DFT results

Q: What does optB86b-vdW give for gold tin phosphide (AuSnP) (Cc)?
A: The density ρ is 8.33 g/cm3.

Task: estimate the r2SCAN, for the best-conducting or the mean polarisation result for intermetallic Sr2Mg3In (P63/mmc).
Answer: lowest plasmon energy (best-conducting or mean polarization) 10.07 eV